DFT results

PBEsol ΔSCF on r2SCAN+rVV10 geometries gives a surface O atom (bonded to Si, and to Si of the adsorbate; 0.4 Å below the adsorbate-free surface's top heavy atom) beside the adsorbed product of the step O-H* + Si(OEt)4 → O-Si(OEt)3* + EtOH on α-cristobalite SiO2(101) with 4.9 single silanols per nm² (coverage 0.61 per nm²) (remark: its lab check passed, but had no case like this; the product may have lower forms) a core-level O 1s binding energy (from the vacuum level of the adsorbate-free surface, calibrated to one measured line) of 538.01 eV and a core-level O 1s binding-energy shift (relative to the substrate's own line) of 0.07 eV.